* SiCl3OH* → SiCl3* + OH* on Si-terminated Mo5Si3(110): rev-vdW-DF2 (remark: the saddle is mainly another motion than the bond's breaking) breaking O-Si bond distance at the TS 1.73 angstrom, abs(ν_imag) at the TS, rigid slab 81 cm-1, net QTAIM charge on the adsorbate in the transition state -0.26 e, zero-point vibrational energy correction to the forward reaction barrier 0.00 eV
* aluminum antimonide (F-43m), N(Sb): r2SCAN+rVV10 Bader charge of the N atom in charge state 0 -2.44 e, Bader charge of the N atom in charge state -1 -2.52 e, Bader charge of the N atom in charge state -2 -2.59 e